## amorphous InGaZnO4, Ga atom (bonded to 4 O; 3.54 Å from the defect) at an O vacancy holding two H (charge +2; as one H on metal and a hydroxyl; the missing O was bonded to 2 Ga and 1 Zn; nearest metals Ga at 1.8 Å, Ga at 1.9 Å, Zn at 2.5 Å, Zn at 3.9 Å and Ga at 3.9 Å)
LAK on r2SCAN geometries results
remark: such values missed their lab check; a learned potential made the glass
quadrupole coupling C_Q of ⁷¹Ga: -8.5 MHz